Computed values

optB88-vdW//r²SCAN+rVV10 gives the reaction C-H* + RuO4 → C-(RuO4·H)* at a full inhibitor layer of butyltrihydroxysilane (bound by Si(nBu)(OH)3 → SiC4H11O3* + H*; 2.8 per nm²) on methylated amorphous SiO2 (a model of SiOCH), with 2.8 Si-CH3 and 1.4 OH per nm² (1.45 nm² cell) (remark: not checked against measurements; an unconfirmed saddle; one patch of a glass that a learned potential made; the slab may have a lower form) an E_TS − E(separated reactants) of 0.96 eV, a reaction barrier from the adsorbed state of 1.56 eV and a shift of the transition-state energy by the inhibitor, inhibited less uninhibited surface, each at its best site of 0.28 eV.

r²SCAN+rVV10 gives the reaction Ru(C6H6)(chd) → C12H13Ru* + H* (by C-H scission; Ru(C6H6)(chd) = (benzene)(1,3-cyclohexadiene)ruthenium) at a full inhibitor layer of butanethiol (bound by BuSH → C4H9S* + ½ H2; 5.7 per nm²), less one molecule per cell, on clean Ru(0001) (simulation cell cross-section 1.57 nm²) (remark: not checked against measurements; an unconfirmed saddle) an E_TS − E(separated reactants) of 0.82 eV, a reaction barrier from the adsorbed state of 1.48 eV and a shift of the transition-state energy by the inhibitor, inhibited less uninhibited surface, each at its best site of 3.94 eV.

rev-vdW-DF2//r²SCAN+rVV10 predicts that the reaction Mo(MeCp)(CO)2(NO) → O* + C8H7MoNO2* (Mo(MeCp)(CO)2(NO) = dicarbonyl(methylcyclopentadienyl)(nitrosyl)molybdenum) at a full inhibitor layer of (dimethylamino)trimethylsilane (bound by SiMe3(NMe2) → SiC5H14N* + ½ H2; 2.0 per nm²) on clean W(110) (simulation cell cross-section 1.48 nm²) (remark: not checked against measurements; the inhibitors move aside, over an unknown barrier; the top may be a constrained point on the way into the layer) has an E_TS − E(separated reactants) of 0.15 eV.

optB88-vdW//r²SCAN+rVV10 predicts that the reaction N-H* + MoCl5 → N-MoCl4* + HCl at a full inhibitor layer of pinacolborane (bound by HBpin + H* → BC6H12O2* + H2; 1.7 per nm²) on NH2/NH-terminated amorphous Si3N4 (4.3 NH2/nm², 4.3 NH/nm²) (simulation cell cross-section 1.16 nm²) (remark: not checked against measurements; its edge-sharing tetrahedra may be unusually reactive; one patch of a glass that a learned potential made; the slab has a lower form) has an E_TS − E(separated reactants) of -0.09 eV, a reaction barrier from the adsorbed state of 1.01 eV and a shift of the transition-state energy by the inhibitor, inhibited less uninhibited surface, each at its best site of 0.93 eV.